Calculated properties

crystal	symmetry	system	functional	remark	result	expt.
Mg5ZnO6	C2/m	(100) surface, 9.0 Å film	PW91	doubtful: it includes the strain energy of another functional's geometry	surface energy σ 2.3 J/m²	-
CdI2-type PtSe2	-	P substitutional on Se, 1 of 18 replaced	SevenNet-0 (machine-learned potential)	doubtful: it includes the strain energy of another functional's geometry	ΔE_sub 0.3 eV	-
As3 Ga5 Sb2	#8	neutral Ga antisite on the Sb site (site 2 of 2), relative to the pure elements, supercell of 30 atoms	PBE+D3(BJ)	doubtful: it includes the strain energy of another functional's geometry	ΔEf 1.2 eV	-
Ge2 Sc1 Ta1 Te2	#99	neutral Te monovacancy (5-fold site), relative to the pure elements, supercell of 24 atoms	PBEsol	-	ΔEf 2.3 eV	-
Ga8Se5S3	P3m1	neutral Se vacancy (site 5 of 5), 48-atom cell	PBE+D3(BJ)	-	mean radial shift ⟨Δr⟩ of the defect's first neighbours (negative if inward) -0.369 Å; maximum change in position of a host atom 0.375 Å	-
As2 Ga3 P1	#44	-	PBE	doubtful: it includes the strain energy of another functional's geometry	enthalpy of formation -0.3 eV/atom	-
Y2Sc3N5 (yttrium scandium nitride)	#12	(100) surface, film thickness 4.8 Å	PBE	-	surface energy σ 2.9 J/m²	-
MnCoB2	Pmn21	(100) surface, 6.0 Å film	PBEsol	-	total magnetic moment per atom 0.5 μB per atom	-
rock-salt YN	#225	-	HSE06	-	calculated max. energy gap near EF 1.072 eV; calculated HOMO-LUMO energy gap ΔEHL 1.072 eV	band gap 1.5 eV
Hf2ZrSe6 (hafnium zirconium selenide)	#162	sheet, 3-layer	LDA	-	ionization potential (IP) 5.7 eV	-
BiSbSeTe2	R3m	sheet, 1 layer	PBE+D3(BJ)	doubtful	E_vac − E_CBM 4.3 eV	-
intermetallic PdAl	#198	(001) surface, film thickness 4.9 Å	PBEsol	-	workfunction 4.7 eV	-
Hg2 S1 Te1	#160	(11-20) surface, film thickness 6.6 Å	PBE	-	ionization potential (IP) 5.2 eV	-
CdInGaO4 (cadmium indium gallium oxide)	#74	-	SevenNet-0 (machine-learned potential)	-	enthalpy of formation -1.6 eV/atom	-
intermetallic MnBi	#194	(11-20) surface, film thickness 8.3 Å	PBEsol	-	average DOS within approximately ±0.2 eV of the Fermi level 0.566 states/eV per atom; spin polarization ratio near the Fermi energy -0.75 %; maximum site-projected spin moment 3.701 μ_B	-
ScAlIn2N4 (scandium aluminum indium nitride)	#10	Sn substitutional on In (site 2 of 2), -1% biaxial strain in the (001) plane (indexed on the ordered cell), 1 in 8	PBEsol	-	calculated max. energy gap near EF 0.853 eV; calculated HOMO-LUMO energy gap ΔEHL 0.000 eV	-